Simulation summary

When a polar Pca2_1 Hf0.5Zr0.5O2(001) slab between the Ti faces of two TiN(111) electrodes shorted together (8 cation planes thick, ordered alloy, rock-salt TiN strained to fit the film, abrupt single-domain model, polarization counted from cubic fluorite, polarized from bottom to top, with one O vacancy between cation planes 2 and 3 from the bottom, on a site that is threefold in the bulk, one per 79 Å², neutral cell) is calculated with r2SCAN+rVV10 (remark: not checked against measurements; the film became distorted at an interface), the vacancy creation energy referred to O2 at 0 K, with no correction is 6.82 eV, the number of electrons donated by the defect to the bottom electrode's own atoms (Bader analysis) is 0.05 and the Bader electron transfer ΔN (defect → top-electrode atoms) is -0.01.
We ran PBEsol on r2SCAN+rVV10 geometries on a short-circuited metal-insulator-metal stack (metal: Al(111), insulator: wurtzite Al0.67Sc0.33N(0001)) (8 cation planes thick, ordered alloy with zigzag chains of the rarer cation, fcc Al strained to fit the film, abrupt single-domain model, polarized from bottom to top, with one N vacancy in the layer of cation plane 7 from the bottom, one per 55 Å², neutral cell) (remark: not checked against measurements; an electrode reconstructed) and found that its vacancy creation energy referred to N2 at 0 K, with no correction is 4.20 eV.
When a short-circuited Ru(0001)/HfO2(111)/Ru(0001) capacitor with a polar Pca2_1 film (6 cation planes thick, hcp Ru strained to fit the film, abrupt single-domain model, polarization counted from cubic fluorite, polarized from bottom to top, with one O vacancy just above cation plane 4 from the bottom (by its place in the cubic fluorite), on a site that is fourfold in the bulk, one per 45 Å², neutral cell) is calculated with LDA on r2SCAN+rVV10 geometries (remark: not checked against measurements), the vacancy creation energy referred to O2 at 0 K, with no correction is 6.68 eV.
We ran RPBE on r2SCAN+rVV10 geometries on a shorted metal-insulator-metal capacitor with RuAl(110) electrodes and a wurtzite AlN(0001) dielectric (8 cation planes thick, CsCl-type RuAl strained to fit the film, abrupt single-domain model, polarized from bottom to top, with one N vacancy in the outermost layer at the bottom interface, one per 83 Å², neutral cell) (remark: not checked against measurements; the electrode is strained by up to 6.2%; an electrode reconstructed) and found that its vacancy creation energy referred to N2 at 0 K, with no correction is 1.64 eV.
We ran PBEsol with a finer k-mesh on r2SCAN+rVV10 geometries on a shorted metal-insulator-metal capacitor with RhAl(110) electrodes and a wurtzite AlN(0001) dielectric (8 cation planes thick, CsCl-type RhAl strained to fit the film, abrupt single-domain model, polarized from bottom to top, with one N vacancy in the outermost layer at the top interface, one per 83 Å², neutral cell) (remark: not checked against measurements; the electrode is strained by up to 6.4%) and found that its vacancy creation energy referred to N2 at 0 K, with no correction is 3.13 eV.